RbNa2Bi (Pmmn) by PBEsol → energy of formation -0.38 eV/atom
TaTi4S7Se3 (P3m1) by r2SCAN+D3(BJ) → density of states within about 0.4 eV of the Fermi level 0.320 states/eV per atom
Cu3FeS4 (I-42m) by HISS → net moment 0.38 μB/atom
PbC2O4 (lead oxalate) (C2/c), +0.8% (010) biaxial strain by r2SCAN+rVV10 (remark: doubtful) → hole mass (harmonic mean over directions) 1.691 m_e
NbMoCr3C2 (Cm), -2% [001] uniaxial strain by r2SCAN → energy relative to the unstrained cell 2.277 meV/atom, uniaxial stress, positive in tension -3.038 GPa
SnGeSe2 (Pm), +0.75% uniaxial strain along [010] by rev-vdW-DF2 → hole mass (harmonic mean over directions) 0.364 m_e, energy relative to the unstrained cell 0.207 meV/atom, uniaxial stress, positive in tension 0.349 GPa
Hf3Sn (Pm-3n), in the Nb3Sn lattice by WC → density of states within about 0.2 eV of the Fermi level 1.079 states/eV per atom
Hf6IrGa2 (P-62m), pressure: 8 GPa by LDA → density of states within about 0.2 eV of the Fermi level 0.927 states/eV per atom
Pb2BiNbO6 (C2/m) by r2SCAN → transverse speed of sound in a polycrystal 2.074 km/s, elastic Debye temperature 281.5 K
La4NbSe2S (Fmmm) by vdW-DF2 → density of states within about 0.4 eV of the Fermi level 0.993 states/eV per atom
VRuGa (P63/mmc) by LDA → volume 13.1 Å³/atom
GdLaO3 (P63/mmc) by MACE-MPA-0 (machine-learned potential) → energy of formation -3.45 eV/atom
ThSnS3 (P21/m) by DD-RSH-CAM → calculated band gap 1.62 eV
RuMn3Ag2 (Pm) by PET-OMat-S (machine-learned potential) (remark: doubtful) → lowest optical phonon at the zone centre (negative if imaginary) 68.00 cm⁻¹
In2O3 (indium oxide) (C2/m), +3% biaxial strain in (001), no Poisson relaxation by GW (G0W0 from r2SCAN) → calculated band gap 1.43 eV; vs lab value: unstrained In2O3 (Ia-3): band gap 2.6 eV
Ti5Mg3 (Cmmm) by r2SCAN+SOC → volume 18.5 Å³/atom